Computed values

## a bilayer of GaSe-type Ga2SSe (Se-Ga-Ga-S from the bottom) on GaSe-type Ga2SSe (S-Ga-Ga-Se from the bottom) in AbbA CbbC stacking, sites lettered from the bottom, anions in capitals
rev-vdW-DF2 results
remark: not checked against measurements
valence band maximum with respect to the top-surface vacuum level: -6.017 eV
CB edge position vs. top vacuum level: -4.407 eV

## surface dissociation step CH2N* + * → CH2* + N* on Si/Ti-terminated Ti5Si3(0001)
harmonic transition-state theory on RPBE//rev-vdW-DF2 results
remark: the program warned about an electronic state; an adsorbed atom has sunk below the surface
log10(k_rev/s⁻¹) at 300 °C, per site at unit coverages: -17.9

## bare InP (110) substrate, surface P atom (bonded to 3 In, and to O of the adsorbate; 0.1 Å below the adsorbate-free surface's top heavy atom) beside reacted N2O (split into N2 (with no bond to the surface) and O (on P)), coverage 0.68 × 10¹⁴ cm⁻²
HSE06 ΔSCF on r2SCAN+rVV10 geometries results
remark: its lab check passed, but had no case like this; other products may be lower
P 2p3/2 core-level binding energy (CLBE, from the surface's pre-adsorption vacuum level, aligned to one measured peak): 134.63 eV
XPS chemical shift of P 2p3/2 from the substrate component: 1.29 eV

## SiBr4 adsorbed on the clean m-HfO2(-111) surface, molecular adsorption, coverage 0.76 nm⁻²
r2SCAN+rVV10 results
remark: at best metastable, as a reacted form is lower in r2SCAN+rVV10; a bond of the surface opens
closest bonding distance of adsorbate Br to surface Hf: 2.81 Å
closest bonding distance of adsorbate Si to surface O: 1.72 Å
largest Δr(Br–Si) upon adsorption: 0.153 Å

## hydroxyl-covered hexagonal La2O3(0001) bearing 10.0 OH groups per square nanometer, surface O atom (bonded to H and 2 La, and to Zr of the adsorbate; donating an H bond to O; level with the adsorbate-free surface's top heavy atom; one of 2 alike) beside the adsorbed product of the step O-H* + ZrCl4 → O-ZrCl3* + HCl, coverage 0.83 × 10¹⁴ cm⁻²
r2SCAN on r2SCAN+rVV10 geometries results
remark: one of several forms of this termination; the surface is metastable, as it has a lower form; the product may have lower forms
ground-state Bader charge of O: -1.35 e
difference between the highest and lowest initial-state O 1s shifts of like atoms: 0.29 eV

## bare MgO(100) slab, one impact of a neutral 15 eV Ar atom, normal incidence, on a line 1.09 Å from O and 1.11 Å from Mg, both at the top, slab at 0 K, depth measured down from the highest host atom, negative above it
r2SCAN molecular dynamics results
remark: the total energy wasn't well conserved; one trajectory, not a mean
kinetic energy of the substrate at t = 74.7 fs: 3.42 eV
kinetic energy of the substrate at t = 104.7 fs: 6.00 eV
kinetic energy of the substrate at t = 122.7 fs: 7.15 eV
kinetic energy of the substrate at t = 136.8 fs: 5.17 eV
kinetic energy of the substrate at t = 151.4 fs: 4.28 eV
kinetic energy of the substrate at t = 166 fs: 5.09 eV

## zincblende GaAs, Se substituting for As adjacent to a Ga vacancy, charge state -2
r2SCAN results
remark: such values missed their lab check, which had only other elements; one k-point can split like atoms by about 0.3 eV
initial-state Ga 2p core-level binding-energy shift relative to the perfect crystal, averaged over 3 atoms 3.1 Å from the defect center: -0.12 eV
initial-state Ga 2p core-level binding-energy shift relative to the perfect crystal, averaged over 6 atoms 4.1 Å from the defect center: -0.60 eV
initial-state Ga 2p core-level binding-energy shift relative to the perfect crystal, averaged over 3 atoms 4.9 Å from the defect center: -0.62 eV

## single tungsten adatom on Mo(110) whose surface layer is a quarter Pb
r2SCAN+rVV10 results
remark: not checked against measurements; the adatom is metastable, as it's lower once it enters or rearranges the surface; the added element's arrangement is assumed
hopping barrier along the easiest diffusion direction: 1.930 eV
energy barrier for the exchange mechanism with a surface atom: 1.666 eV